Within DFT (r2SCAN), Rh$_{2}$Ho$_{3}$Si$_{3}$ [Cmcm] is found to have a shear modulus of 70 GPa and a Young's modulus of 177 GPa.